## am-InGaZnO<sub>4</sub> with a surface OH concentration of 6.9 per nm², surface Ga atom (bonded to 3 O, and to Br of the adsorbate; 1.1 Å below the adsorbate-free surface's top heavy atom) beside reacted HBr (split into Br (on Ga) and H (on O)), coverage = 0.86/nm2
r2SCAN ΔSCF on r2SCAN+rVV10 geometries results
remark: its lab check passed, but had no case like this; one small patch, and a learned potential made the glass; the surface is metastable, as it has a lower form; other products may be lower
Ga 2p3/2 core-level shift with respect to the substrate line: 0.73 eV
initial-state contribution to the Ga 2p3/2 core-level shift relative to the substrate peak: 0.50 eV
final-state contribution to the Ga 2p3/2 core-level shift relative to the substrate peak: 0.23 eV